Computed values

CHGNet 0.3.0 (machine-learned potential) predicts that IrCu2 [P-3m1] (-4.5% biaxial strain in the (0001) plane, other dimensions held) has a strain energy Es of 104.3 meV/atom and a ⟨σ∥⟩ (tension positive) of -32.10 GPa.
EAM (force field) predicts that monoclinic AgAu3Pd2 [C2/m, No. 12] (ε_biax = +0.5% in the (001) plane) has a strain energy Es of 0.544 meV/atom and a ⟨σ∥⟩ (tension positive) of 1.065 GPa.
SevenNet-0 (machine-learned potential) gives CdZn3Se2Te2 [Pm] (-2.4% biaxial strain in the (001) plane) a strain energy Es of 6.907 meV/atom and a ⟨σ∥⟩ (tension positive) of -1.633 GPa.
LDA gives rhombohedral SnMgN2 [R3m, No. 160] (ε_biax = +1% in the (11-20) plane) a strain energy Es of 2.027 meV/atom and a ⟨σ∥⟩ (tension positive) of 2.293 GPa.
PBE predicts that rhombohedral NbTaLi2O6 [R-3, No. 148] (under +1.5% shear between [11-20] and [1-100]) has a strain energy Es of 0.817 meV/atom and a τ of 1.605 GPa.
SevenNet-l3i5 (machine-learned potential) predicts that tetragonal MnCaF4 [I4/mcm, No. 140] (ε_biax = -1.2% in the (001) plane) has a strain energy Es of 1.722 meV/atom and a ⟨σ∥⟩ (tension positive) of -1.766 GPa.
PET-OMAD-S (machine-learned potential) gives tetragonal Al2GaPAs2 [I-4m2, No. 119] (ε_biax = +2% in the (001) plane) a strain energy Es of 5.464 meV/atom and a ⟨σ∥⟩ (tension positive) of 1.950 GPa.
SevenNet-l3i5 (machine-learned potential) gives hexagonal Al3TaHfC4 [P-6m2, No. 187] (+0.8% uniaxial deformation along [1-100]) a strain energy Es of 0.598 meV/atom and an applied uniaxial stress (σ > 0 for tension) of 2.094 GPa.
PET-OMat-S (machine-learned potential) predicts that hcp Ru (ε_biax = -2.4% in the (10-10) plane) has a strain energy Es of 32.86 meV/atom and a ⟨σ∥⟩ (tension positive) of -16.90 GPa.
SevenNet-l3i5 (machine-learned potential) predicts that tetragonal PbHfBa2O6 [P4/mmm, No. 123] (+1.5% uniaxial deformation along [100]) has a strain energy Es of 2.261 meV/atom and an applied uniaxial stress (σ > 0 for tension) of 3.034 GPa.
PET-MAD-S 1.6 (machine-learned potential) predicts that tetragonal SnZrBa6O2 [P4/mmm, No. 123] (+3% uniaxial deformation along [001]) has a strain energy Es of 3.320 meV/atom and an applied uniaxial stress (σ > 0 for tension) of 1.032 GPa.
MACE-MPA-0 (machine-learned potential) gives monoclinic ordered Ta0.25Nb0.75Se2 [P2/m, No. 10] (-0.75% uniaxial deformation along [100]) a strain energy Es of 0.206 meV/atom and an applied uniaxial stress (σ > 0 for tension) of -0.412 GPa.